Computed values

[PBE] tetragonal CrTaO4 (chromium tantalate) (I41md), (110) slab, film thickness 7.0 Å (remark: doubtful: it includes the strain energy of another functional's geometry): γ_surf = 1.16 J/m2
[MACE-MPA-0 (machine-learned potential)] tetragonal BiNaY (I4/mmm), (100) slab, film thickness 4.5 Å: γ_surf = 0.60 J/m2
[PBE] rhombohedral ordered Mg0.5Zn0.5S (R3m), (11-20) slab, film thickness 7.8 Å (remark: doubtful: it includes the strain energy of another functional's geometry): γ_surf = 0.47 J/m2
[PBEsol] L11 CuNi, (10-10) slab, film thickness 5.0 Å: γ_surf = 2.39 J/m2
[PBE] W (Im-3m), (110) surface, 6.7 Å film (remark: doubtful: it includes the strain energy of another functional's geometry): γ_surf = 3.42 J/m2; vs expt.: W (Im-3m): mean surface energy = 2.8 J/m² (solid-vapor surface)
[PBEsol] rhombohedral CNVW (R3m), (11-20) slab, film thickness 4.5 Å: γ_surf = 2.68 J/m2
[PBEsol] tetragonal AlGa2P3 (I-4m2), (100) slab, film thickness 7.7 Å: γ_surf = 0.91 J/m2
[LDA] GaAlAs2 (P3m1), (11-20) surface, 12.0 Å film (remark: doubtful: it includes the strain energy of another functional's geometry): γ_surf = 0.81 J/m2
[r²SCAN] rhombohedral Li2Si (R-3m), (11-20) slab, film thickness 8.6 Å (remark: doubtful: it includes the strain energy of another functional's geometry): γ_surf = 0.63 J/m2
[LDA] trigonal ordered Ga0.5Al0.5N (P3m1), (11-20) slab, film thickness 7.9 Å (remark: doubtful: it includes the strain energy of another functional's geometry): γ_surf = 2.27 J/m2
[PET-OMAD-S (machine-learned potential)] tetragonal AuPt (P4/mmm), (110) slab, film thickness 10.1 Å: γ_surf = 1.63 J/m2
[PBEsol] trigonal Al6As3P2Sb (P31m), (10-10) slab, film thickness 6.0 Å: γ_surf = 0.82 J/m2
[PBE] tetragonal NbAs (niobium arsenide) (I41md), (100) slab, film thickness 6.9 Å: γ_surf = 2.17 J/m2
[r²SCAN] β-silver telluride, (001) slab, film thickness 15.2 Å (remark: doubtful: it includes the strain energy of another functional's geometry): γ_surf = 0.47 J/m2
[PET-OMat-S (machine-learned potential)] tetragonal CaN2 (calcium diazenide) (I4/mmm), (100) slab, film thickness 3.5 Å: γ_surf = 0.56 J/m2
[PBEsol] NiAs-type CuSn, (10-10) slab, film thickness 7.1 Å: γ_surf = 1.00 J/m2